Within vdW-DF-cx, Mn2NiMg3 (space group P4/mmm, tetragonal) is found to have a magnetic moment of 1.1 μB per atom.
NbAu6Zn (space group P4/mmm, tetragonal) was studied in DFT (PBEsol), where its volume per atom equals 17 Å3/atom.